DFT results

| Crystal | Symmetry | Theory | Remark | m$_e$* [m0] |
|---|---|---|---|---|
| Cs3H2F | Immm | r2SCAN+D3(BJ) | doubtful | 0.76 |
| Ba$_2$Al$_2$O$_5$ | C2/m | PBEsol | - | 0.80 |
| AuN2Te | #2 | HSE06+D3(BJ) | - | 0.70 |
| In$_3$Al$_2$GaN$_6$ | C2/m | TASK | - | 0.20 |
| Cu$_3$In$_2$RhO$_6$ | C2/m | PBEsol | - | 0.59 |
| Zn2As3Br | C2/c | r2SCAN+D3(BJ)-ATM | - | 0.29 |
| BaSn$_2$S$_3$ | I4/mmm | r²SCAN | - | 0.17 |
| CaHgBr$_2$ | R-3m | r²SCAN | - | 0.57 |
| Cs$_2$PbCl$_5$Br | I4mm | LDA | - | 0.41 |
| NaKTe | F-43m | PBEsol | - | 0.25 |
| CdMg$_2$SeTe$_2$ | I-4m2 | TASK | - | 0.22 |
| SnFe$_2$I$_6$ | C2/m | HSE06 | - | 2.68 |
| KInO$_2$ | P6$_3$/mmc | r²SCAN | - | 0.33 |
| CsRbS | R-3m | r²SCAN | - | 0.36 |
| Mg2PbHg3Se3Te3 | Cm | HISS | - | 0.12 |
| BaO$_4$Br$_2$ | Ccce | r2SCAN+D3(BJ) | - | 0.67 |